Computed values

We ran PBE on Ca4Ni4Ge3 in Cmcm, #63 and found that its volume is 19.6 Å³/atom.
We ran PBE on MgLi2In in Fm-3m and found that its volume is 18.9 Å³/atom.
When Al6SbAs5 in P3m1, #156 is calculated with PET-OMat-S (machine-learned potential), the lowest optical phonon at the zone centre (negative if imaginary) is 39.97 cm⁻¹.
We ran PW91 on Fe in I4/mmm and found that its net magnetic moment is 0.00 μB/atom. Experimentally, Fe (bct, I4/mmm) has a saturation moment per atom of 2.2 μB (40 K, 0.8 nm film on MgO(001), Au capped, polarised neutron reflection).
When AlBiO3 in R-3, #148 (under biaxial strain of +2.4% in the (0001) plane) is calculated with PBE+D3(BJ) (remark: doubtful), the lattice constant c is 18.15 Å and the density is 6.772 g/cm³. As measured, unstrained AlBiO3 (perovskite, R3c) has a density of 8.201 g/cm³ (from unit-cell volume).
When NbSiC2 in P-4m2, #115 is calculated with PBE, the formation energy is 0.21 eV/atom.
We ran AM05 on Ba8NBi4F in C2/m, #12 (remark: doubtful) and found that its hole mass (harmonic mean over directions) is 0.550 m_e.
When LaPt3Ga2 in P6/mmm, #191 (under biaxial strain of +3% in the (0001) plane) is calculated with r²SCAN+rVV10, the volume is 18.9 Å³/atom.